Within DFT (r2SCAN), a substitutional scandium impurity at the hafnium site in ordered Hf0.5Zr0.5O2 (P-1) (an ordered alloy) (remark: this charge state isn't settled) is found to have a scandium Bader net charge at a total defect charge of +2 of 2.10 e.

A top Sc atom (originally bonded to 5 F) carrying 3 SCH3 (the surface has 3 F fewer) on ScF3(100) surface at its five-coordinated site (1.62 nm² cell) was studied in r²SCAN+rVV10 (remark: a state may be metastable; includes a rearrangement of the surface), where its atoms-in-molecules (AIM) Bader charge of Sc equals 2.11 e, its net Bader charge of all ligands equals -1.82 e, its outward movement of the Sc atom equals 0.12 angstrom, its bond length from the Sc atom to its nearest bonded surface atom equals 1.99 angstrom and its remaining surface coordination of the Sc atom, ligands excluded equals 3.